Calculated properties

formula	space group	system	theory	remark	result
1L Sb2Te3/Sc(0001) interface	-	-	r²SCAN+rVV10 with HSE06 band edges	the sheet didn't stay whole; this method failed a lab check: a barrier's change between two contacts, against spectra	Φ_Bn -0.106 eV; Φ_Bp 0.840 eV
Ta3N	C2/m, No. 12	partner: MgO(001), face: (1 0 0)	r²SCAN+rVV10	-	adhesion energy per unit area on MgO(001) at the r²SCAN+rVV10 level 2.05 J m⁻²; r2SCAN+rVV10 wetting ratio with MgO(001) 0.28
KMgF3(100) deposited on ZnIn2Se4(100)	-	-	r²SCAN+rVV10 with HSE06 band edges	-	valence band step from ZnIn2Se4 to KMgF3 -2.34 eV; conduction band step from ZnIn2Se4 to KMgF3 5.64 eV
AlP(110) deposited on GdScO3(100)	-	-	r²SCAN+rVV10 with HSE06 band edges	4f levels left out	valence band step from GdScO3 to AlP 2.21 eV; conduction band step from GdScO3 to AlP -1.81 eV